unsupported (111) nanosheet comprising 8 cationic layers of m-ZrO2 (P21/c), 2 F in place of one O, substitution density 4 per 49 Å² on each surface | one-shot HSE06 on r2SCAN+rVV10 orbitals and geometries (remark: this method missed its lab check; the k-mesh can miss a band edge) | IP (bulk VBM, average of both sides) 10.52 eV
a free-standing (001) film of 10 cation layers cut from rutile (P42/mnm) SnO2, bare | r2SCAN+rVV10 (remark: not checked against measurements; the k-mesh can miss a band edge) | ionisation energy (mean of both faces) 6.67 eV | E_vac − E_CBM averaged over both faces 5.48 eV | calculated electronic band gap (counting any surface states) 1.19 eV
freestanding Hf0.5Zr0.5O2 membrane with (110) faces and 6 cation layers, derived from the tetragonal P42/nmc polymorph, indexed using lattice parameters 3.6, 3.6 and 5.2 Å, alternating planes of hafnium and zirconium, uptake of 1 HCl per 26 Å² cell on each face | one-shot HSE06 on r2SCAN+rVV10 orbitals and geometries (remark: not checked against measurements; it may have no barrier to the lower form; sensitive to the arrangement of H; only metastable; the k-mesh can miss a band edge) | ionisation energy (mean of both faces) 7.91 eV | E_vac − E_CBM averaged over both faces 2.59 eV | calculated electronic band gap (counting any surface states) 5.31 eV
free-standing wz-GaN(10-10) (bulk space group P6_3mc, thickness of 6 cation layers), 2×1 supercell, 3 HF adsorbed on each surface per 33 Å² cell | r2SCAN+rVV10 (remark: not checked against measurements; some molecules are loosely bound and turn easily; sensitive to the arrangement of H; the k-mesh can miss a band edge) | ionisation energy (mean of both faces) 8.22 eV | E_vac − E_CBM averaged over both faces 5.58 eV | calculated electronic band gap (counting any surface states) 2.64 eV
8-cation-layer α-Al2O3(0001) slab (corundum, R-3c) in vacuum, orientation given for a 4.8 × 4.8 × 13.0 Å bulk cell, each surface carrying 1 adsorbed H2O per 20 Å² | r2SCAN+rVV10 (remark: not checked against measurements; sensitive to the arrangement of H; the k-mesh can miss a band edge) | ionisation energy (mean of both faces) 7.54 eV | E_vac − E_CBM averaged over both faces 1.69 eV | calculated electronic band gap (counting any surface states) 5.85 eV
self-supporting (101)-cut sheet of tetragonal anatase (I41/amd) TiO2 made up of 6 layers of cations, 2×1 in-plane supercell, unpassivated | r2SCAN+rVV10 (remark: the same calculation in HSE06 missed its lab check; the k-mesh can miss a band edge) | IP (bulk VBM, average of both sides) 7.74 eV
a free-standing (10-11) film of 6 cation layers cut from hexagonal (P-3m1) La2O3, indexed on a 3.9 × 3.9 × 6.1 Å cell, bare | HSE06 on r2SCAN+rVV10 geometries (remark: not checked against measurements; the k-mesh can miss a band edge) | ionisation energy (mean of both faces) 2.81 eV | E_vac − E_CBM averaged over both faces 0.83 eV | calculated electronic band gap (counting any surface states) 1.98 eV
free-standing (110) slab of nonpolar orthorhombic (Pbcn) HfO2 with 3 cation layers, bare slab, Miller indices for a 4.9 × 5.7 × 5.2 Å cell | HSE06 on r2SCAN+rVV10 geometries (remark: not checked against measurements; the k-mesh can miss a band edge) | ionisation energy (mean of both faces) 7.54 eV | E_vac − E_CBM averaged over both faces 1.66 eV | calculated electronic band gap (counting any surface states) 5.88 eV